Computed values

Task: estimate the PET-OMat-S+D3(BJ) (machine-learned potential) result for pyrite-type MgTe<sub>2</sub> [Pa-3] (+1.5% biaxial strain parallel to (111), zero out-of-plane strain).
Answer: lowest Γ-point phonon frequency excluding acoustic modes (imaginary reported as negative) 56.21 cm-1